Relaxed structures from a DFT study of an O vacancy in amorphous In-Ga-Zn oxide (In:Ga:Zn = 5:1:6)

They can include metastable forms and reference structures, such as a clean host or a free molecule. Learned potentials proposed many of the starting structures, and made any amorphous part.

A periodic cell (Ga6In30O89Zn36, charge +2), relaxed in r2SCAN:
161
Lattice="12.7285 0 0 0 12.7285 0 0 0 12.7285" pbc="T T T"
O 8.22 3.002 0.001
O 5.176 7.106 0.122
Ga 12.402 7.253 0.227
O 0.111 5.436 0.338
O 8.166 5.873 0.333
O 11.721 2.365 0.445
Zn 11.268 4.294 0.4
In 4.917 4.98 0.357
In 7.093 10.459 0.467
O 2.813 5.575 0.862
Zn 9.122 7.402 0.936
O 11.805 9.967 0.871
Zn 3.973 1.241 0.96
O 3.322 8.951 1.129
O 2.1 1.188 1.399
In 10.74 11.745 1.439
O 9.722 0.884 1.507
O 9.023 10.539 1.463
Zn 1.367 12.113 1.647
O 5.767 1.377 1.731
Zn 5.17 8.361 1.696
In 8.254 4.3 1.79
O 0.464 7.745 1.861
In 7.743 0.63 2.076
O 10.314 4.131 2.082
O 6.038 4.529 2.064
O 6.202 9.859 2.216
In 1.07 5.572 2.275
O 12.321 0.079 2.379
Zn 1.895 8.951 2.429
In 11.237 2.1 2.54
Zn 11.64 8.862 2.534
O 9.934 7.871 2.592
O 0.304 3.357 2.879
O 1.463 10.768 3.041
O 7.872 2.599 3.054
Zn 8.905 9.546 3.107
O 5.143 7.151 3.213
In 1.85 2.008 3.367
In 5.725 2.751 3.409
O 8.097 5.718 3.45
Ga 6.276 5.764 3.48
O 3.652 2.969 3.607
O 12.188 6.152 3.686
O 11.04 10.369 3.687
O 7.808 12.126 3.673
O 4.496 12.051 3.911
In 10.09 6.205 3.978
O 1.933 5.572 4.145
Zn 12.645 11.769 4.089
In 6.277 10.722 4.191
O 2.351 8.425 4.254
O 10.429 1.43 4.43
Zn 9.111 2.964 4.509
In 2.947 10.866 4.528
O 1.55 0.305 4.623
Ga 4.076 7.83 4.554
Zn 9.275 12.662 4.692
In 12.612 4.338 4.796
O 5.603 4.579 4.768
O 7.997 9.499 4.753
Zn 0.855 7.176 4.91
O 10.534 4.288 5.027
O 4.671 9.506 5.026
In 3.358 4.456 5.09
O 6.071 1.684 5.152
O 1.425 2.976 5.416
Zn 4.822 0.33 5.516
O 10.042 7.592 5.596
In 10.693 9.836 5.691
O 4.191 6.506 5.816
O 0.01 8.545 6.037
O 12.273 11.413 6.047
Ga 1.623 1.288 6.201
O 8.229 3.498 6.177
Zn 8.256 8.266 6.221
O 6.018 11.593 6.268
O 0.098 5.761 6.372
O 9.577 11.744 6.362
Ga 6.989 2.242 6.596
In 5.948 5.233 6.735
O 2.706 10.959 6.705
O 3.428 1.085 6.785
Zn 10.073 3.686 6.87
Zn 4.797 10.302 6.958
O 7.46 6.639 7.107
In 0.86 10.113 7.078
In 11.222 0.246 7.203
O 3.128 4.297 7.206
In 11.423 7.132 7.203
Zn 3.657 7.347 7.429
Zn 1.325 4.956 7.527
In 7.723 11.529 7.503
O 0.465 1.03 7.582
O 5.838 3.301 7.611
O 7.633 0.903 7.679
O 10.64 9.092 7.653
Zn 3.991 2.623 7.812
O 7.708 9.436 7.76
O 10.43 2.078 7.906
O 10.353 5.324 7.947
O 4.615 8.811 8.034
Zn 3.29 12.34 8.163
O 2.099 6.725 8.317
Zn 6.351 7.854 8.293
Zn 8.492 5.667 8.451
O 5.176 6.12 8.493
O 0.527 3.91 8.973
O 11.109 11.84 8.972
O 0.381 9.692 9.085
Ga 11.214 10.027 9.1
O 4.673 11.377 9.069
In 8.696 1.874 9.155
In 3.5 5.288 9.317
O 8.086 3.876 9.359
O 2.644 0.81 9.539
In 0.887 1.945 9.487
O 11.996 6.938 9.473
O 4.111 3.353 9.647
In 11.562 4.847 9.595
Zn 6.099 3.581 9.697
Zn 8.102 9.552 9.739
In 1.286 7.892 9.847
O 7.68 11.533 9.812
Zn 4.722 9.52 9.92
O 6.458 8.53 10.114
O 8.621 6.529 10.227
O 10.004 9.355 10.335
O 6.568 1.619 10.387
Zn 10.321 7.412 10.498
In 5.744 12.319 10.579
Zn 11.357 12.644 10.707
O 9.74 1.171 10.77
O 3.117 8.932 10.839
O 2.437 6.052 10.906
O 0.351 0.616 11.069
Zn 3.547 2.228 11.078
Zn 2.253 12.538 11.154
O 10.565 4.357 11.299
In 8.465 4.641 11.323
O 6.219 4.968 11.287
Zn 8.723 12.264 11.294
O 1.713 2.915 11.455
In 6.9 7.132 11.565
O 4.115 0.445 11.843
O 0.853 8.167 11.894
O 5.43 10.593 11.858
O 10.393 11.599 12.032
Zn 1.747 4.674 12.11
In 6.41 1.973 12.433
In 3.067 7.448 12.383
O 10.713 7.56 12.431
Zn 10.055 9.624 12.369
Zn 3.647 10.329 12.445
Zn 9.919 1.92 12.521
O 8.077 8.7 12.495
Zn 0.604 9.97 12.507
O 1.928 11.3 12.603
Zn 0.723 1.788 12.696
O 4.545 2.985 12.664
O 7.339 12.618 12.705

A periodic cell (Ga6In30O89Zn36, charge +2), relaxed in HSE06:
161
Lattice="12.7285 0 0 0 12.7285 0 0 0 12.7285" pbc="T T T"
Zn 0.635 1.928 0.023
O 7.32 12.654 0.045
O 8.213 3.074 0.067
O 5.24 7.161 0.097
Ga 12.425 7.23 0.134
O 8.063 5.941 0.33
In 4.995 5.037 0.35
O 0.239 5.48 0.429
In 7.084 10.488 0.473
O 11.634 2.445 0.622
Zn 11.348 4.396 0.602
O 11.718 9.982 0.732
O 2.947 5.726 0.825
Zn 9.15 7.402 0.877
Zn 3.967 1.293 1.007
O 3.321 8.986 1.041
In 10.627 11.69 1.335
O 9.664 0.851 1.516
O 2.09 1.285 1.499
O 8.949 10.523 1.52
O 0.378 7.928 1.711
Zn 5.143 8.377 1.677
Zn 1.352 12.2 1.661
O 5.777 1.453 1.791
In 8.218 4.421 1.838
O 5.992 4.589 2.149
O 10.236 4.71 2.121
In 7.702 0.641 2.161
O 6.114 9.914 2.173
In 1.372 6.041 2.316
Zn 1.874 9.104 2.307
O 12.233 12.621 2.328
Zn 11.546 8.906 2.428
O 9.883 7.889 2.562
In 11.193 1.75 2.671
O 7.919 2.678 3.048
Zn 8.791 9.489 3.134
O 1.495 10.808 3.086
O 0.002 2.91 3.168
O 5.187 7.255 3.266
In 1.921 2.259 3.435
In 5.789 2.806 3.487
O 1.98 4.617 3.636
Ga 6.26 5.844 3.557
O 8.058 5.75 3.576
O 2.177 7.688 3.599
O 12.363 6.184 3.677
O 11.031 10.313 3.715
O 7.735 12.04 3.661
In 10.174 6.168 3.824
O 4.577 12.171 3.908
O 3.832 2.642 4.101
Zn 12.577 11.675 4.058
In 6.147 10.684 4.155
Ga 3.843 7.813 4.376
O 10.238 1.338 4.531
Zn 9.115 3.022 4.541
O 1.568 0.374 4.632
In 2.871 11.325 4.552
In 12.649 4.315 4.695
O 7.751 9.35 4.692
O 4.198 9.556 4.839
Zn 9.122 12.544 4.786
O 5.567 4.708 4.881
O 10.558 4.309 5.032
Zn 0.8 7.216 4.962
O 6.356 1.613 5.122
In 3.347 4.433 5.197
Zn 4.903 0.467 5.51
O 10.141 7.581 5.522
O 1.391 3.028 5.632
O 3.498 6.531 5.601
In 10.794 9.769 5.697
O 12.274 11.423 6.033
O 0.124 8.624 6.058
Ga 1.632 1.317 6.245
Zn 8.313 8.22 6.153
O 8.194 3.563 6.279
O 0.188 5.778 6.305
O 5.958 11.516 6.251
O 9.562 11.616 6.401
Ga 7.099 2.121 6.661
O 2.681 11.064 6.729
O 3.46 1.081 6.815
In 6.399 4.964 6.762
Zn 4.622 10.26 6.815
Zn 10.158 3.706 6.864
O 7.628 6.597 7.127
In 0.874 10.208 7.127
In 11.199 0.217 7.18
In 11.469 7.077 7.174
O 3.14 4.267 7.305
Zn 3.714 7.246 7.309
Zn 1.314 4.897 7.544
In 7.663 11.437 7.507
O 0.469 0.95 7.612
O 10.723 9.024 7.637
O 7.758 0.81 7.725
O 5.909 3.126 7.669
O 7.758 9.371 7.742
O 10.433 2.055 7.855
Zn 4.015 2.609 7.868
O 4.637 8.76 7.9
O 10.452 5.294 7.99
O 5.237 6.049 8.198
Zn 6.38 7.807 8.198
Zn 3.301 12.387 8.219
O 2.16 6.694 8.335
Zn 8.62 5.687 8.527
O 0.471 3.862 8.981
O 11.143 11.834 8.963
O 0.399 9.706 9.085
Ga 11.228 10.021 9.066
O 4.667 11.393 9.093
In 8.774 1.892 9.162
In 3.626 5.293 9.252
O 8.138 3.865 9.412
In 0.853 1.922 9.49
O 12.049 6.916 9.458
O 2.612 0.837 9.596
O 4.175 3.359 9.694
In 11.601 4.855 9.702
Zn 8.074 9.536 9.741
Zn 6.148 3.504 9.771
In 1.34 7.894 9.783
Zn 4.731 9.512 9.794
O 7.631 11.501 9.82
O 6.428 8.472 10.041
O 8.669 6.531 10.268
O 10.012 9.34 10.266
O 6.59 1.582 10.469
Zn 10.377 7.425 10.451
In 5.704 12.329 10.609
Zn 11.317 12.645 10.711
O 9.737 1.218 10.814
O 3.138 8.975 10.76
O 2.609 6.022 10.881
O 0.281 0.698 11.13
Zn 3.533 2.295 11.14
Zn 2.197 12.62 11.242
O 6.241 5.001 11.259
Zn 8.628 12.341 11.278
O 10.606 4.39 11.406
In 8.499 4.672 11.376
O 1.707 2.965 11.534
In 6.927 7.171 11.543
O 0.878 8.152 11.802
O 4.077 0.482 11.9
O 5.445 10.627 11.862
O 10.273 11.598 11.972
Zn 1.834 4.745 12.155
In 3.168 7.497 12.273
Zn 10.028 9.607 12.263
O 10.726 7.514 12.378
O 8.103 8.771 12.419
Zn 3.645 10.382 12.402
In 6.431 1.986 12.5
Zn 0.592 9.938 12.467
Zn 9.909 2.008 12.564
O 1.885 11.312 12.64
O 4.593 3.036 12.704
